| compound | space group | theory | result | experiment |
|---|---|---|---|---|
| KLaCo2O5 | P4/mmm | r2SCAN+U+rVV10 | net moment 0.00 μB per atom | - |
| LaPt3Si | P4mm | r²SCAN | net moment 0.00 μB per atom | - |
| Li3O5V2 | C2/m | r2SCAN+U | density 3.87 g/cm³; energy above competing phases 25 meV/atom | - |
| Ac2MnNiO6 | Fm-3m | r2SCAN+U | hole mass in the heaviest direction 0.69 mₑ; density-of-states mass of the holes 4.92 mₑ; holes' distance to the next band at their edge 0.00 eV; holes' least distance to the next band, among the states near their edge 0.00 eV | - |
| Ag2Se (silver selenide) | Pnma | HSE | calculated band gap 0.28 eV | Ag2Se (P212121): band gap = 0.07 eV (approximate) |
| B2Cr3Fe | F222 | r²SCAN | volume 9.2 Å³ per atom | - |
| Be9Cu2Fe4Si3 | C2 | r²SCAN | energy of formation -0.10 eV per atom | - |
| CeGa8K | Cmmm | r²SCAN | volume 20.6 Å³ per atom | - |
| KNaO6Ta2 | R3 | r²SCAN | calculated band gap 5.04 eV | - |
| KSSbSe2 | P21 | r2SCAN+rVV10 | net moment 0.00 μB per atom | - |
| CoFe2Mn2 | P4/nmm | r²SCAN | largest atomic moment 3.35 μB; magnetisation 0.00 T; size of the spin polarisation at Fermi level 0.0 %; lead of parallel spins over the best other order -91.7 meV per magnetic atom | - |
| BeF6LuRb | P21/m | r²SCAN | volume 13.3 Å³ per atom | - |